With rev-vdW-DF2, we obtain for the reaction W(N(CH3)2)2* → W(CH3NCH2)(N(CH3)2)* + H* on W(110) (remark: this method puts whole depositions too far uphill) a ΔEr (each adsorbed species calculated separately) of -0.71 eV.
With RPBE//rev-vdW-DF2, we obtain for SiFI2(ads) → SiI2(ads) + F(ads) on Si-terminated RhSi(011) (MnP type, axes b < a < c) (remark: not checked against measurements) a ΔEr (each adsorbed species calculated separately) of -0.42 eV.
Calculations on the dissociation step *Ru(PF₂)₂ → *Ru(PF₂) + *PF₂ on the (0001) facet of Ru with r2SCAN+rVV10//rev-vdW-DF2 (remark: this method puts whole depositions too far uphill) yield a ΔEr (each adsorbed species calculated separately) of 0.16 eV.
Calculations on the reaction O-H* + Ru(tmm)(CO)3 → O-Ru(CO)3(tmm·H)* (Ru(tmm)(CO)3 = tricarbonyl(trimethylenemethane)ruthenium) at a full inhibitor layer of bis(dimethylamino)dimethylsilane (bound by SiMe2(NMe2)2 + H* → SiC4H12N* + C2H7N; 1.8 per nm²), less one molecule per cell, on amorphous Al2O3 with 7.2 OH per nm² (1.11 nm² cell) with rev-vdW-DF2//r2SCAN+rVV10 (remark: not checked against measurements; one patch of a glass that a learned potential made; the slab has a lower form) yield a ΔE, separated reactants → adsorbed products of 0.09 eV.
With RPBE//rev-vdW-DF2, we obtain for the reaction CNH* → NH* + C* on N/Ti-terminated TiN(100) (remark: not checked against measurements) a ΔEr (each adsorbed species calculated separately) of 0.88 eV.
Calculations on the reaction CH3C(CH)NH2* → CH3C(CH)NH* + H* on Al/Ni-terminated NiAl(110) with RPBE//rev-vdW-DF2 (remark: not checked against measurements) yield a ΔEr (each adsorbed species calculated separately) of -0.47 eV.
With HSE06-D3(BJ)//r2SCAN+rVV10, we obtain for the reaction N-H* + Hf(NO3)4 → N-Hf(NO3)3* + HNO3 at a full inhibitor layer of acetic acid (bound by AcOH + NH2* → C2H3O2* + NH3; 4.3 per nm²) on amorphous Si₃N₄ film surface with NH₂ and NH site densities of 4.3 and 4.3 nm⁻², respectively (1.16 nm² periodic slab model) (remark: not checked against measurements; its edge-sharing tetrahedra may be unusually reactive; one patch of a glass that a learned potential made; the slab has a lower form) a ΔE, separated reactants → adsorbed products of 0.79 eV and a reaction energy from the separated reactants to the separated products of 0.69 eV.
Calculations on the reaction O-H* + Ru(EtCp)2 → O-Ru(EtCp)* + EtCpH (Ru(EtCp)2 = bis(ethylcyclopentadienyl)ruthenium) at a full inhibitor layer of (dimethylamino)trimethylsilane (bound by SiMe3(NMe2) + H* → SiC3H9* + C2H7N; 2.5 per nm²) on alpha-cristobalite SiO₂(101) with 4.9 surface hydroxyls per nm² present as single silanols (1.63 nm² periodic slab model) with rev-vdW-DF2//r2SCAN+rVV10 (remark: not checked against measurements) yield a ΔE, separated reactants → adsorbed products of 2.62 eV and a reaction energy from the separated reactants to the separated products of 2.46 eV.
Calculations on N(CH₃)₂* dissociation to CH₃NCH₂* + H* on Ni-terminated δ-Ni₂Si(100) (cell axes ordered b < a < c) with rev-vdW-DF2 (remark: not checked against measurements) yield a ΔEr (each adsorbed species calculated separately) of 0.38 eV.
With r2SCAN+rVV10//rev-vdW-DF2, we obtain for the dissociation of adsorbed CH₃CHCHC into adsorbed CH₂CHCHC and H on the Al/Sc-terminated Al₃Sc(111) surface (remark: not checked against measurements) a ΔEr (each adsorbed species calculated separately) of -0.22 eV.
With r2SCAN+rVV10, we obtain for the reaction O-H* + PCl3 → O-PCl2* + HCl on amorphous Si₂N₂O slab bearing NH₂ (1.7 nm⁻²), OH (3.4 nm⁻²) and NH (3.4 nm⁻²) (1.18 nm² periodic slab model) (remark: not checked against measurements; its edge-sharing tetrahedra may be unusually reactive; one patch of a glass that a learned potential made; the slab has a lower form) a reaction energy from the separated reactants to the separated products of -0.37 eV and a reaction energy including product desorption, relative to the separated reactants, with the surface annealed of -0.48 eV.
With ωB97M-V//r2SCAN+rVV10, we obtain for the reaction Si2H5* → SiH* + SiH4(g) (elimination from an adsorbed fragment; the group's SiH3 leaves with one of its own H atoms) at two bonded surface atoms (Ge-Si2H5 and Ge-H) on otherwise H-covered Ge(110) (1.36 nm² cell) (remark: not checked against measurements) a reaction energy to the separated products of 2.17 eV, a pre-desorption reaction energy (to adsorbed products) of 1.87 eV and a ΔE_des of the gaseous product of 0.30 eV.
With optB88-vdW//rev-vdW-DF2, we obtain for the reaction TiBr* → Ti* + Br* on Si-terminated C54-TiSi2(111) precovered with 8.8 Si per nm² (periodic surface cell of 1.36 square nanometres) (remark: this method puts whole depositions too far uphill) a ΔEr (each adsorbed species calculated separately) of 0.88 eV.
With rev-vdW-DF2, we obtain for the dissociation of adsorbed CH₃CH₂I into adsorbed C₂H₅ and I on Mo(110) (remark: not checked against measurements) a ΔEr (each adsorbed species calculated separately) of -2.07 eV.
Calculations on the reaction Ta(NMe2)5 → C10H29N5Ta* + H* (by C-H scission; Ta(NMe2)5 = pentakis(dimethylamido)tantalum) on clean (0001) facet of Co (0.84 nm² periodic slab model) with r2SCAN+rVV10 (remark: not checked against measurements) yield a reaction energy before product desorption, relative to the separated reactants, with the surface annealed of -1.93 eV.
Calculations on *NH₃ + *O → *NH₂ + *OH on the mixed Co/Si-terminated CoSi₂(110) surface with rev-vdW-DF2 (remark: not checked against measurements) yield a ΔEr (each adsorbed species calculated separately) of 0.28 eV.
Calculations on the reaction MoO2Cl2* → MoOCl2* + O* on Si-terminated tetragonal MoSi2(112) precovered with 12.1 O per nm² (1.24 nm² cell) with r2SCAN+rVV10//rev-vdW-DF2 (remark: this method puts whole depositions too far uphill; the surface itself rearranges; an adsorbed state may be short-lived; it may split as it lands; the layer rearranges into a higher form than its reference, and a lower one may exist; the layer has a lower arrangement that the search missed; may include a further rebuilding of the surface) yield a ΔEr (each adsorbed species calculated separately) of 0.24 eV.
With rev-vdW-DF2, we obtain for the dissociation of adsorbed HfNCl₂ into adsorbed HfNCl and Cl on the Hf/N-terminated HfN(100) surface (remark: this method puts whole depositions too far uphill; the program warned about an electronic state) a ΔEr (each adsorbed species calculated separately) of 0.48 eV.
Calculations on the reaction Si-N + H2O → Si-OH + H-N of one molecule with one Si-N bond in a-SiCN:H with 39 at.% H (modeled as Si₃₆N₂₂C₂₈H₅₄) (single representative site, Si-N length 1.72 Å, attacked Si coordination 3 N + 1 C, leaving N coordination 1 H + 2 Si, angles at N of 118 and 128 deg to the bond) with r2SCAN on r2SCAN+rVV10 geometries (remark: the same calculation in r2SCAN+rVV10 missed its lab check on reaction energies; the glass is a bond-switching model) yield an energy change on reaction, starting from the free gas and the gas-free glass (negative when favoured) of 0.62 eV.
With r2SCAN+rVV10//rev-vdW-DF2, we obtain for the reaction CH3CH* + O* → CH2CH* + OH* on Pt(111) (remark: not checked against measurements) a ΔEr (each adsorbed species calculated separately) of -0.21 eV.
Calculations on the reaction [C4H10O3P]H* + Hf(NMe2)4 → [C4H10O3P]Hf(NMe2)3* + HNMe2 (Hf(NMe2)4 = tetrakis(dimethylamido)hafnium) at a full inhibitor layer of butylphosphonic acid (bound by BuPO3H2 + OH* → PC4H10O3* + H2O; 3.3 per nm²) on a-HfO₂ with a surface OH coverage of 6.7 per nm² (1.19 nm² periodic slab model) with optB88-vdW//r2SCAN+rVV10 (remark: not checked against measurements; one patch of a glass that a learned potential made; the separated products may be too high) yield a reaction energy from the separated reactants to the separated products of -0.97 eV.
With ωB97M-V//r2SCAN+rVV10, we obtain for the reaction SiH2(g) → SiH2* (addition to dangling bonds; the Si atom bridges the two sites) at two neighbouring top atoms (bare Si and bare Si) on otherwise H-passivated 4H-SiC(0001) (0.98 nm² simulation cell) (remark: not checked against measurements; a structure isn't fully relaxed; its electronic state is in doubt) an energy of reaction, from isolated reactants to product of -4.39 eV.
Calculations on *SiClF → *SiCl + *F on TaSi₂(101̄2) (Si-terminated) with r2SCAN+rVV10//rev-vdW-DF2 (remark: not checked against measurements) yield a ΔEr (each adsorbed species calculated separately) of -0.28 eV.
With RPBE//rev-vdW-DF2, we obtain for the IrF* → Ir* + F* step on the mixed Al–Ir-terminated IrAl(110) slab (remark: this method puts whole depositions too far uphill) a ΔEr (each adsorbed species calculated separately) of 0.25 eV.
With rev-vdW-DF2//r2SCAN+rVV10, we obtain for the etch step (*Si)GeH2(OH) → *SiH + GeH(OH)(g) (GeH(OH) leaving) on Si(111), with one H on each top Si atom (1.15 nm² cell) (remark: r2SCAN+rVV10 missed its lab check on desorption) a reaction energy to separated products of 1.24 eV and an E_des of the gaseous product of 0.32 eV.
Calculations on the reaction Si-Si + H2O → Si-OH + H-Si of one molecule with one Si-Si bond in a-SiOₓ (x = 1.5, Si₄₄O₆₆ model) (at one 2.41 Å bond picked for a low transition state, with the attacked Si bonded to 2 O and 2 Si, and the leaving Si to 4 Si at angles of 97°, 118° and 121° to the bond) with r2SCAN+rVV10 (remark: this method missed its lab check on reaction energies; the glass is a bond-switching model) yield an energy change on reaction, starting from the free gas and the gas-free glass (negative when favoured) of -0.35 eV.
With r2SCAN+rVV10//rev-vdW-DF2, we obtain for the dissociation of adsorbed CH₃C(CH₂)(CH₃)NH₂ into adsorbed CH₃C(CH)(CH₃)NH₂ and H on Cu(111) (remark: not checked against measurements) a ΔEr (each adsorbed species calculated separately) of 0.46 eV.
Calculations on the ligand transfer F* + Hhfac → hfac* + HF, which hands hfac to a top Zn atom (originally bonded to 5 F) on (110) ZnF₂ (in-plane supercell area: 1.65 nm2) with RPBE//r2SCAN+rVV10 (remark: not checked against measurements; the product has a lower form) yield a reaction energy from the separated reactants to the separated products of 1.02 eV.
With optB88-vdW//rev-vdW-DF2, we obtain for the reaction Al(C2H5)2(Cp)* → Al(C2H5)(Cp)* + C2H5* on Al/Rh-terminated RhAl(110) (remark: this method puts whole depositions too far uphill) a ΔEr (each adsorbed species calculated separately) of -0.16 eV.
Calculations on the Co(CH₂CHCH₂)(CO)* fragmentation step giving Co(CH₂CHCH₂)* + CO* on a CoSi(100) slab with an Co/Si mixed termination with optB88-vdW//rev-vdW-DF2 (remark: this method puts whole depositions too far uphill) yield a ΔEr (each adsorbed species calculated separately) of -0.16 eV.
With rev-vdW-DF2, we obtain for the reaction Rh(MeCp)(chd)* + H* → Rh(chd)* + MeCpH* on Rh(111) (MeCpH: 1-methylcyclopentadiene, chd: 1,3-cyclohexadiene) (remark: this method puts whole depositions too far uphill) a ΔEr (each adsorbed species calculated separately) of -1.54 eV.
With r2SCAN on r2SCAN+rVV10 geometries, we obtain for the reaction Si-O + NH3 → Si-NH2 + H-O of one molecule with one Si-O bond in Si₂₇C₁₈O₄₅H₅₄ model of porous organosilicate glass (SiCOH) with two methyls for every three silicon atoms (attack at the Si of one SiO3C1 unit, 1.64 Å bond picked for low saddle-point energy, leaving O shared by 2 Si with a bridging angle of 131°) (remark: the same calculation in r2SCAN+rVV10 missed its lab check on reaction energies; the glass is a bond-switching model) an energy change on reaction, starting from the free gas and the gas-free glass (negative when favoured) of 0.48 eV.